First-principles data

Q: What does r²SCAN give for orthorhombic In<sub>2</sub>NpO<sub>8</sub>Sb (Cmmm, #65)?
A: The indium 5s occupation number per atom is 0.5, the band center ε_5s − E<sub>VBM</sub> of occupied In states is -6.15 eV, the indium 5p occupation number per atom is 0.7, the band center ε_5p − E<sub>VBM</sub> of occupied In states is -4.38 eV, the neptunium 6d occupation number per atom is 1.4 and the band center ε_6d − E<sub>VBM</sub> of occupied Np states is -4.46 eV.

Task: estimate the r²SCAN result for cubic AlGaNiRu (F-43m, #216).
Answer: nickel 3d occupation number per atom 8.9, occupied Ni 3d band center relative to the Fermi level -2.54 eV, ruthenium 4d occupation number per atom 7.7, occupied Ru 4d band center relative to the Fermi level -2.84 eV, gallium 4s occupation number per atom 1.0 and occupied Ga 4s band center relative to the Fermi level -8.31 eV